Calculated properties

With ωB97M(2)//PBE0-D3(BJ), we obtain for the gas-phase reaction AlCl2(OiPr) → AlCl2(OH) + propene (remark: not checked against measurements) a ΔH(298 K) of reaction of 60.0 kJ/mol.